Crystal; System; Method; Remark; Hirshfeld spin moment of Cu [μ_B]; Total magnetic moment [μ_B]
Cu adatom on freestanding 1T-PtSe2 (monolayer) with an isolated Pt vacancy; at the transition state for passing through; r2SCAN+rVV10; the spin state depends on the k-mesh; 0.07; 1
one copper atom on an unsupported 1T-phase ZrS2 monolayer with one sulfur vacancy on the upper side; where it lands from above; r2SCAN+rVV10; the spin state depends on the k-mesh; 0.01; 1
single Cu adatom on free-standing pristine graphene under 6% biaxial tensile strain; at the transition state for passing through; r2SCAN+rVV10; the spin state depends on the k-mesh; 0.00; 0